Formula & Symmetry & Method & Formation energy from the elements [eV/atom] \\
\hline
orthorhombic LiSr$_{2}$AlC$_{4}$N$_{8}$ & Pbcn & r2SCANh & -0.78 \\
tetragonal CaRb$_{3}$CsP & P4/nmm & r2SCAN & -0.46 \\